Computed values

formula	symmetry	case	functional	result
InAl3P2As2	Pm	+2.4% biaxial strain in the (001) plane	GFN1-xTB (tight binding)	ΔE vs. the undeformed cell 9.022 meV/atom; mean in-plane stress (negative in compression) 2.613 GPa
BiVSe4	Cmcm	-	PBE+D3(BJ)	heat of formation -0.26 eV per atom